Computed values

Within r²SCAN, cubic NiHg4 in Im-3m is found to have a V_zz(Hg) of -43.6 ×10²¹ V/m², an EFG asymmetry parameter η at the Hg site of 0.00, a magnitude of e²qQ/h at the Hg site of 408 MHz and a position of the highest-frequency peak in the mercury NQR spectrum of 204 MHz.
The 197Au Mössbauer effect in monoclinic Mg2Pd3Au2 in C2/m was studied in r²SCAN, where its QS(Au) equals 1.20 mm/s, its V_zz(Au) equals 11.3 ×10²¹ V/m² and its EFG asymmetry parameter η at the Au site equals 0.06.
The O self-interstitial (O_i) in rhombohedral Bi6SeO12 in R-3 (in equilibrium with the competing phases the host would decompose into) was studied in r2SCAN with HSE06 band edges, where its E_form at the VBM (q = +2) equals -0.14 eV.
A Nb-for-W substitution (Nb_W) in scheelite-type barium tungsten oxide in I41/a (optimal growth conditions for forming the defect) was studied in r2SCAN with HSE06 band edges, where its E_form at the VBM (q = +2) equals -0.13 eV, its E_form at the VBM (q = 0) equals 1.89 eV and its E_form at the VBM (q = -1) equals 3.75 eV.
spinel FeCr2S4 in Fd-3m was studied in r²SCAN, where its mean atoms-in-molecules (AIM) basin volume for Fe equals 13.2 Å^3, its mean atoms-in-molecules (AIM) basin volume for Cr equals 9.6 Å^3 and its mean atoms-in-molecules (AIM) basin volume for S equals 22.9 Å^3.
Within r2SCAN+rVV10, C15 NdPt2(111) on top of trigonal lanthanum oxysulfide (0001) is found to have an interfacial dipole of 1.70 eV.
monoclinic SrYAuTe3 in P21/m was studied in r2SCAN+rVV10, where its V_zz(Au) equals 7.23 ×10²¹ V/m², its EFG asymmetry parameter η at the Au site equals 0.62, its magnitude of e²qQ/h at the Au site equals 95.6 MHz and its position of the highest-frequency peak in the gold NQR spectrum equals 50.8 MHz.
Within r2SCAN+SOC, tetragonal MgMnRhCu in I-4m2 is found to have a local orbital moment on Mn for spin quantisation along the c axis of 0.017 Bohr magnetons and a local orbital moment on Mn for spin quantisation along the a axis of 0.017 Bohr magnetons.